With r2SCAN+rVV10 shifted to the HSE06 gap, we obtain for SrMgSn2Se4 in P2/m a refractive index at long wavelengths of 3.17, an electronic permittivity of 10.0, a refractive index at 589 nm of 3.68, a birefringence at long wavelengths of 0.058, a birefringence at 589 nm of 0.227 and an onset of direct absorption at 1 per μm of 1.45 eV.